With PET-OMat-S (machine-learned potential), we obtain for gold incorporated on the palladium sublattice ($\mathrm{Au_{Pd}}$) (4-fold site) in lanthanum palladium silver phosphide (La$_2$Pd$_3$AgP$_4$) (C222) (1-in-9 replacement) a substitutional energy of 0.72 eV.

Calculations on lead incorporated on the germanium sublattice ($\mathrm{Pb_{Ge}}$) (site 3 of 7) in ordered Sn$_{0.4375}$Ge$_{0.4375}$Si$_{0.125}$ (P3m1) (1-in-21 replacement) with SevenNet-l3i5+D3(BJ) (machine-learned potential) yield a substitutional energy of 0.77 eV.

Calculations on Si substituting for Te in Sb2Se2Te (R3m) (1 in 7) with r2SCAN+D3(BJ) yield a substitutional energy of 1.95 eV.

With DFT (PBEsol), we obtain for rhenium incorporated on the platinum sublattice ($\mathrm{Re_{Pt}}$) in L12 Pt$_3$Ag (1-in-24 replacement) (remark: doubtful) a substitutional energy of 0.51 eV.